At the revTPSS level, trigonal Mg2LaAs2 (P-3m1, no. 164) shows a calculated band gap of 0.00 eV.

According to PBEsol, tetragonal NiRh3Co4 (P4mm, no. 99) (-1.5% uniaxial deformation along [110]) has a calculated band gap of 0.00 eV.

According to HSE06, FePt3 (I4/mmm) (+1.5% biaxial strain in the (001) plane, other dimensions held) has a calculated band gap of 0.00 eV.

At the optB88-vdW level, Pt3AgCu4 (Pmm2) shows a calculated band gap of 0.00 eV.

At the HSE12 level, PuGe (Pnma) (+0.5% biaxial strain in the (100) plane) shows a calculated band gap of 0.00 eV.

At the HISS level, cubic V6SnPb (Pm-3, no. 200) (at the lattice parameters of V6AlSn) shows a calculated band gap of 0.00 eV.

When Mo2GaC (MAX phase) is measured, the band gap is 0 eV (a metal, no gap). At the BLYP level, rhombohedral Mo2GaC (R3m, no. 160) shows a calculated band gap of 0.00 eV.

At the M06-SX level, trigonal In2Al4As5Sb (P3m1, no. 156) shows a calculated band gap of 1.21 eV.

At the HSE06 level, trigonal Sn2ZrS4Te2 (P-3m1, no. 164) (at p = 2 GPa) shows a calculated band gap of 0.00 eV.

At the RS-DDH level, monoclinic C2N2O6S2 (C2/c, no. 15) (at p = 1.5 GPa) shows a calculated band gap of 6.97 eV.

According to GW (G0W0 from HSE06), triclinic C15H26O3S (P1, no. 1) has a calculated band gap of 7.46 eV.

According to HSE12, MoSi2-type Cr2Al (+1% uniaxial deformation along [100]) has a calculated band gap of 0.00 eV.

According to optB88-vdW, tetragonal Ti4NiAl5 (P4/mmm, no. 123) has a calculated band gap of 0.00 eV.

According to PBEsol+DMFT, orthorhombic SrCaCuO2F2 (Cmcm, no. 63) has a calculated band gap of 0.00 eV.

At the HSE06 level, tetragonal TaCoNi2Al4 (P4/mmm, no. 123) shows a calculated band gap of 0.00 eV.

According to HSE06, tetragonal Pt4CoAl5 (P4/mmm, no. 123) (shear strain of +1.5% between the [001] and [100] directions) has a calculated band gap of 0.00 eV.

At the EV93 level, orthorhombic Ba2HgAsBi (Cmc21, no. 36) shows a calculated band gap of 0.00 eV.

In the lab, unstrained Cr2N (P-31m) shows a band gap of 0 eV (metallic, no gap). At the r²SCAN level, beta-Cr2N (+1% uniaxial deformation along [1-100]) shows a calculated band gap of 0.00 eV.

At the M11-L level, trigonal ordered W0.25Mo0.75S1.75Se0.25 (P3m1, no. 156) shows a calculated band gap of 0.59 eV.

At the OFR2 level, cubic LiCu3 (Pm-3m, no. 221) (at the lattice parameters of AuCu3) shows a calculated band gap of 0.00 eV.

At the LDA level, orthorhombic Ta4IrCu3 (Pmmm, no. 47) (+2.25% uniaxial deformation along [010]) shows a calculated band gap of 0.00 eV.

According to evGW@r²SCAN, triclinic C6H8Al2O4 (P-1, no. 2) (+2% uniaxial deformation along [001]) has a calculated band gap of 5.54 eV.

At the PBEsol level, trigonal RaIrPtO6 (P312, no. 149) shows a calculated band gap of 0.00 eV.

According to r²SCAN, orthorhombic BaVS3 has a calculated band gap of 0.00 eV.